HSE06-D3(BJ)//r²SCAN+rVV10 gives the reaction Zn-O-H* + SiH(NMe2)3 → Zn-O-SiH(NMe2)2* + HNMe2 (next cycle's ligand exchange; following O-H* + ZnMe2 → O-ZnMe* + CH4 and then O-ZnMe* + H2O → O-Zn(OH)* + CH4; the grafted Zn is bonded to one O and one OH of the surface) on α-cristobalite SiO2(101) with 4.9 single silanols per nm² (1.63 nm² cell) (remark: the reference surface relaxed to a lower form) a lowest unoccupied level of the slab (after the step, with any gaseous product gone, relative to vacuum) of -1.01 eV.